Calculated properties

Mn2P2O7 (P2_1/c, #14) by r2SCAN+U → electron band mass 0.49 m_0
La2Rh4Sn3 (Cmce, #64) by r²SCAN → calculated Eg 0.00 eV